First-principles data

* elementary step N2H4* → NH2NH* + H* on Ir(211) precovered with 1.6 cyclopentadienyl groups per nm², lateral cell area: 1.82 nm²: RPBE//rev-vdW-DF2 (remark: not checked against measurements) reaction energy (each species adsorbed separately) -0.73 eV
* CH3OH* → CH3* + OH* step on acac-precovered Rh(211) (1.7 acac nm⁻²), 1.78 nm² cell, acac: acetylacetonate: optB88-vdW//rev-vdW-DF2 (remark: not checked against measurements) reaction energy (each species adsorbed separately) -0.58 eV